With vdW-DF-cx, we obtain for monoclinic Fe2Pt3Pd7 in C2/m, No. 12 (+3.6% shear, axes [010] and [100]) a density of states within about 0.4 eV of the Fermi energy of 1.035 states/eV per atom, a spin polarization ratio near the Fermi energy of -22.17 % and a largest on-site spin moment of 3.213 Bohr magnetons.
Calculations on C10H4F2O2S in Pnma (at 3 GPa) with HSE06+D3 yield a calculated electronic band gap of 4.05 eV.